| formula | system | functional | remark | result |
|---|---|---|---|---|
| wurtzite GaN co-doped with Zn (12.5% of cation sites) and Ti (12.5% of cation sites) | stress-free, one quasi-random Ga36Zn6Ti6N48 cell | HSE | the same calculation in r2SCAN+rVV10 missed its lab check | electronic dielectric constant in the basal plane 5.50; extraordinary component of the high-frequency dielectric tensor, E ∥ c 5.73 |
| pseudomorphic Ti film on Au(100) | - | GGA-PBEsol | the same calculation in r2SCAN+rVV10 missed its lab check on wetting | energy per atom to add ML 1, referenced to strain-free bulk metal (negative if wetting) 0.19 eV; per-atom energy of added monolayer 2 with the unstrained bulk metal as zero -0.56 eV; per-atom energy of added monolayer 3 with the unstrained bulk metal as zero 0.12 eV; difference in surface energy between the 1 ML-covered and clean substrate, film atoms referenced to the bulk metal 0.37 J m⁻²; E_b per atom at 1 ML vs. free atoms (positive = bound) 5.63 eV; energy change per atom on swapping the first monolayer with the substrate's outermost layer -1.32 eV |
| In-Ga-Zn oxide (amorphous, 1:1:4 metal atomic ratio) | O atom (neighbours Zn at 1.89 Å (which has 4 O), Zn at 1.92 Å (4 O), Zn at 1.94 Å (4 O); 2.44 Å from the defect) at interstitial H (charge -1; as H on metal; nearest metals Zn at 1.7 Å, Zn at 1.8 Å, Zn at 2.4 Å, Zn at 2.6 Å and Zn at 2.6 Å) | LAK on r2SCAN geometries | such values missed their lab check; a learned potential made the glass; usually not the lowest form at this charge | ¹⁷O NMR quadrupolar coupling parameter C_Q 4.11 MHz; asymmetry parameter η of the electric field gradient tensor 0.30 |
| Mo(110) at a terrace loading of 3.6 F/nm² | etch step *MoOF2 + *F → MoOF3(g) (the Mo is an adatom, and takes F from the terrace), 1.12 nm² cell | rev-vdW-DF2//r2SCAN+rVV10 | not checked against measurements | E_rxn to the adsorbed product (lowest-energy configuration found) 0.15 eV |
| indium arsenide | In-site Ca (Ca(In)), charge -1 | HSE | - | direction-independent on-site spring constant k of calcium 6.5 eV/Å² |
| isolated slab with 2 metal-atom layers built from bulk P42/nmc ZrO2 in the (101) orientation | indexed on a 3.6 × 3.6 × 5.2 Å cell, with 4 × (O replaced by 2 F) on each face per 45 Å² cell | r2SCAN+rVV10 | not checked against measurements; the film left that phase as it relaxed, and what it became depends on the search; the phase may yet survive in DFT | average cation–F bond length for surface F coordinated to 1 cation 1.88 Å; mean Bader charge on surface fluorine atoms coordinated to 1 cation -0.64 e; mean surface M–(μ_2-F) bond distance 2.12 Å; average Bader charge of surface F_2c -0.74 e; mean surface M–(μ_3-F) bond distance 2.27 Å; average Bader charge of surface F_3c -0.78 e |
| *SiH2CH3 → *CH3 + *SiH2 on the Si-terminated (111) facet of C54-TiSi2 | - | rev-vdW-DF2 | not checked against measurements | reaction energy relative to isolated adsorbed species, without coadsorbate interactions 0.24 eV |
| uncovered (111) face of CoSi2 with a terminal silicon–cobalt–silicon trilayer | B atom (in B2H5; bonded to 4 H and B) of reacted B2H6 (split into B2H5 (on Co and Si) and H (on Co)), coverage 0.91 per nm² | RPBE ΔSCF on r2SCAN+rVV10 geometries | its lab check passed, but had no case like this; other products may be lower | B 1s binding energy (referenced to the Fermi level, calibrated to one measured line) 189.75 eV |